Computed values

corundum (Al₂O₃), Zn_Al–Cl_O, charge +1, spin 1/2, about C1 symmetry, nucleus: Al with 6 O at 1.82 to 2.01 Å, 1.87 Å from the atom with the most spin by DD-PBE0 on HSE06 geometries -> ²⁷Al quadrupolar coupling constant -3.05 MHz, Voronoi spin population of the atom -0.009 electrons